{"compound": "surface step SiClCH3(ads) → CH3(ads) + SiCl(ads) on CsCl-structured RuSi(110) with mixed Ru/Si termination", "method": "r2SCAN+rVV10//rev-vdW-DF2", "remark": "not checked against measurements", "reaction energy E_rxn, non-interacting separate adsorbates [eV]": 0.77}
{"compound": "MoO2(NH2)Br* decomposition to MoO2(NH2)* + Br* over Mo/N-terminated β-Mo2N(001)", "method": "RPBE//rev-vdW-DF2", "remark": "the top lies below the separated reactants or products", "activation energy from the adsorbed reactant [eV]": 0.27}
{"compound": "4-cation-layer rutile (P42/mnm) SnO2(110) slab in vacuum", "system": "at +2% biaxial strain, bare", "method": "r2SCAN+rVV10", "remark": "not checked against measurements", "⟨dM–O⟩ for surface μ_2-O [Å]": 1.99, "average Bader charge of surface O_2c [e]": -1.19, "⟨dM–O⟩ for surface μ_3-O [Å]": 2.11, "average Bader charge of surface O_3c [e]": -1.24}
{"compound": "4H-SiC", "space_group": "P63mc, #186", "system": "fluorine-vacancy pair (F_C–Vac_C), 4H polytype, charge 0, spin 1/2, on the quasi-cubic site of C and the quasi-cubic site of C, about C1 symmetry, nucleus: Si with 4 C at 1.87 to 1.89 Å, 2.9 Å from the atom with the most spin", "method": "HSE06", "remark": "the isotropic part lacks core polarization", "²⁹Si HFC Axx (principal value of smallest magnitude) [MHz]": -30.5, "median-magnitude eigenvalue of A(²⁹Si) [MHz]": -31.6, "silicon-29 hyperfine interaction along the principal axis of strongest coupling [MHz]": -36.6}
{"compound": "a-Al2O3 (7.2 OH/nm²)", "system": "methylsilane adsorbed, 1.11 nm² cell", "method": "transition-state theory on HSE06-D3(BJ)//r2SCAN+rVV10", "remark": "not checked against measurements; includes a surface proton's move; one patch of a glass that a learned potential made; the slab has a lower form", "kB T² d ln k_des/dT for molecular desorption at 250 °C [eV]": 0.51, "log10(k_des/s⁻¹) for molecular desorption at 150 °C": 9.6, "log10(k_des/s⁻¹) for molecular desorption at 250 °C": 10.8, "log10(k_des/s⁻¹) for molecular desorption at 350 °C": 11.5, "log10(k_des/s⁻¹) for molecular desorption at 450 °C": 12.1}
{"compound": "reaction ReBr3(g) + e⁻ → ReBr2⁻(g) + Br(g)", "method": "ωB97M-V//ωB97X-D3(BJ)", "remark": "not checked against measurements", "0 K thermochemical limit for the reaction [eV]": 0.17}
{"compound": "cyclo[CH2CH2CH2CH2CH2]* on Al/Co-terminated CoAl(110)", "method": "detailed balance with unit sticking on optB88-vdW//rev-vdW-DF2", "remark": "the same calculation in rev-vdW-DF2 missed its lab check on binding energies", "common logarithm of the desorption rate coefficient k_des in s⁻¹ at 200 °C": 10.3, "common logarithm of the desorption rate coefficient k_des in s⁻¹ at 300 °C": 11.3, "common logarithm of the desorption rate coefficient k_des in s⁻¹ at 400 °C": 12.0}
{"compound": "3C-SiC crystal (F-43m) with 3.0×10²¹ antimony atoms per cubic centimeter incorporated on 6.25% of its silicon sites", "system": "periodic array of neutral dopants, at the undoped r2SCAN lattice, no spin-orbit coupling", "method": "HSE06 on r2SCAN geometries", "remark": "not checked against measurements", "εF − εc [eV]": 0.991}
{"compound": "a-InGaZnO4 model prepared by cooling at 3 K/ps", "system": "O atom (bonded to 1 In and 2 Zn; 3.37 Å from the defect) at interstitial H (charge -1; as a hydroxyl; nearest metals Ga at 2.4 Å, Zn at 2.5 Å, Zn at 2.9 Å, Zn at 2.9 Å and Ga at 3.1 Å)", "method": "r²SCAN", "remark": "not checked against measurements; a learned potential made the glass; metals trap two of the electrons, and in HSE06 such forms are almost never as stable as charge +1; without the cell's charged background, about 0.2 eV higher per unit of positive charge; with the core hole its sign may differ", "initial-state contribution to the O 1s binding energy shift from the average over O atoms in the defect-free film [eV]": -0.59, "O 1s BE shift (initial state only, same atom, defective minus pristine) [eV]": -0.32}
{"compound": "amorphous In-Ga-Zn oxide (In:Ga:Zn = 3:1:2)", "system": "O atom (neighbours Ga at 1.83 Å (which has 4 O), Ga at 2.02 Å (4 O), Zn at 2.12 Å (4 O), In at 2.14 Å (5 O); 1.69 Å from the defect) at an O vacancy (charge +2; the missing O was bonded to 1 In, 1 Ga and 2 Zn; nearest metals Ga at 1.9 Å, In at 2.4 Å, Zn at 2.4 Å, Zn at 2.9 Å and Zn at 3.0 Å)", "method": "LAK with a full core hole on r2SCAN geometries", "remark": "such values missed their lab check; a learned potential made the glass; includes a lasting rearrangement of the glass", "chemical shift of the O K absorption edge onset vs. the same atom with the defect absent [eV]": 0.50, "centre-of-gravity shift of the O K-edge absorption spectrum with respect to the same atom in the defect-free cell [eV]": 0.35}
{"compound": "α-cristobalite SiO2(101) with 4.9 single silanols per nm²", "system": "band of the Hf-O stretch of OH bonded to Hf (mixed with the motion of the slab's own bonds; the highest in wavenumber of 3 such; one mode per cell) at the reacting site before the step Hf-O-H* + ZrCl4 → Hf-O-ZrCl3* + HCl (earlier: HfCl4 binds at O-H and loses Cl as HCl, then H2O replaces the grafted group's Cl with OH, releasing HCl (three times)), 1.6 nm² cell", "method": "r2SCAN+rVV10", "remark": "not checked against measurements; less sure, as it couples to atoms that were held", "infrared intensity I⊥ (per cell, field perpendicular to the surface plane) [km/mol]": 66}
{"compound": "amorphous gallium-zinc oxide (2:1 Ga:Zn)", "system": "O atom (bonded to 2 Ga and 1 Zn; 3.87 Å from the defect) at an O vacancy holding one H (charge -1; as H on metal; the missing O was bonded to 3 Ga; nearest metals Ga at 1.4 Å, Ga at 1.6 Å, Ga at 2.2 Å, Ga at 3.4 Å and Zn at 3.4 Å)", "method": "LAK on r2SCAN geometries", "remark": "such values missed their lab check; a learned potential made the glass; metals trap two of the electrons, and in HSE06 such forms are almost never as stable as charge +1", "C_Q (e²qQ/h) of ¹⁷O [MHz]": 4.84}
{"compound": "antiparallel SnS2 homobilayer with the stacking sequence AbC AcB", "system": "at -4% biaxial strain, sites lettered from the bottom, anions in capitals", "method": "LDA", "remark": "not checked against measurements", "calculated bandgap [eV]": 1.12}
{"compound": "clean tungsten (110) versus OH-terminated amorphous SiO2 (4.1 OH/nm²)", "system": "initial uptake of tricarbonyl(trimethylenemethane)ruthenium after the inhibitor acetic acid (100 Pa; a full layer wherever it stays), precursor at 10 Pa", "method": "transition-state theory on rev-vdW-DF2//r2SCAN+rVV10 (no better than guessing on published processes)", "remark": "this method missed its lab check on sticking probabilities; first steps on ideal surfaces, not a film's selectivity; one patch of a glass that a learned potential made; the limits are for a further step that takes 1 s or no time; the reference surface relaxed to a lower form; the slab has a lower form; this approach missed its lab check on selectivity; uptake on SiO2 may be too high; uptake on W(110) is rough", "log10 uptake-rate ratio, W(110) over SiO2, at 150 °C (lower bound)": -2.7, "upper limit of the log10 uptake-rate ratio W(110)/SiO2 at 150 °C": -1.4}
{"compound": "the reaction RhCl(PF3)2* + H* → Rh(PF3)2* + HCl* on Si-terminated MnP-type RhSi(011) (axes b < a < c)", "method": "rev-vdW-DF2", "remark": "this method missed its lab check", "ΔE‡ from the separately adsorbed reactants [eV]": 1.31}
{"compound": "gas-phase dissociation Fe(dmbd)⁻ → Fe⁻ + dmbd", "system": "dmbd: 2,3-dimethylbutadiene", "method": "ωB97M-V//ωB97X-D3(BJ)", "remark": "not checked against measurements; a ground state's spin is unsure; the ion may have a lower form", "E_diss at 0 K [eV]": 1.03}
{"compound": "HfO2 (Pca2₁) doped with Ce at 12.5% of the cation sublattice", "system": "(111) film at +2% biaxial strain, one quasi-random Hf28Ce4O64 cell", "method": "LDA", "remark": "not checked against measurements", "a-axis length [Å]": 5.259, "lattice constant b [Å]": 5.077, "c [Å]": 5.095}
{"compound": "H2 adsorbed on W(110), with half a layer of O in threefold hollows (2×1)", "system": "coverage 0.88 per nm², intact", "method": "rev-vdW-DF2", "remark": "not checked against measurements; at best metastable, as a reacted form is lower in r2SCAN+rVV10", "adsorption energy (negative if bound) [eV]": -0.06}
{"compound": "hydroxylated (-111) surface of monoclinic ZrO2, with 4.5 bridging OH groups per nm²", "system": "reaction O-H* + Hf(NMe2)4 → O-Hf(NMe2)3* + HNMe2 (Hf(NMe2)4 = tetrakis(dimethylamido)hafnium) at a full inhibitor layer of butylphosphonic acid (bound by BuPO3H2 + OH* → PC4H10O3* + H2O; 4.5 per nm²), less one molecule per cell,, 1.33 nm² cell, gas at 10 Pa", "method": "transition-state theory on r2SCAN+rVV10", "remark": "not checked against measurements; a higher saddle may lie on the way; an unconfirmed saddle; the reference layer relaxed to a lower form; the separated products may be too high; with estimated vibrations", "log10(net TOF / s⁻¹) at 150 °C, without competing reactions": -18.4, "log10(net TOF / s⁻¹) at 250 °C, without competing reactions": -16.4, "log10(net TOF / s⁻¹) at 350 °C, without competing reactions": -15.1}
{"compound": "bare Rh(111)", "system": "surface Rh atom (bonded to 9 Rh, and to C of the adsorbate; 0.1 Å above the adsorbate-free surface's top heavy atom) beside reacted GaEt3 (split into C2H5Ga (on Rh) and 2 × C2H5 (on Rh)), coverage 1.01 per nm²", "method": "r2SCAN ΔSCF on r2SCAN+rVV10 geometries", "remark": "its lab check passed, but had no case like this; other products may be lower", "Rh 3d5/2 XPS peak position on a Fermi-referenced binding-energy scale calibrated with one measured line [eV]": 307.07, "Rh 3d5/2 binding energy shift relative to the substrate peak [eV]": -0.15, "initial-state component of the Rh 3d5/2 binding energy shift with respect to the substrate line [eV]": -0.34, "relaxation contribution to the Rh 3d5/2 chemical shift with respect to the substrate peak [eV]": 0.19}
{"compound": "gaseous Mg(EtCp)2", "system": "name: bis(ethylcyclopentadienyl)magnesium", "method": "ωB97M-V//ωB97X-D3(BJ)", "change in cation energy upon geometry optimization from the neutral structure [eV]": -0.22}
{"compound": "hexagonal ZnO (P63mc) in which Se substitutes for 1.39% of the O (dopant concentration 5.9×10²⁰ cm⁻³)", "system": "periodic array of neutral dopants, at the undoped r2SCAN lattice, no spin-orbit coupling", "method": "LAK on r2SCAN geometries", "remark": "not checked against measurements", "number of itinerant carriers in the host bands per dopant": 0.00}
{"compound": "cubic NiAl intermetallic", "space_group": "Pm-3m, #221", "system": "Ni_Al-V_Al pair", "method": "r²SCAN", "remark": "this method missed its lab check on diffusion in compounds; its lowest form is Ni vacancy plus 2 × Ni on Al's site", "migration energy [eV]": 2.14, "activation energy for diffusion (formation + migration), stoichiometric crystal at 300 °C [eV]": 4.01, "Esp − E_unrec, saddle point minus unreconstructed defect [eV]": 1.56}
{"compound": "the product complex of the gas-phase protolysis CoCp(CO)2 + CH3OH → Co(CH3O)(CO)2 + CpH", "system": "singlet", "method": "ωB97X-D3(BJ)", "H-C bond distance (bond that forms during the reaction) [Å]": 1.10, "Mayer bond order of the H–C bond formed in the reaction": 0.95}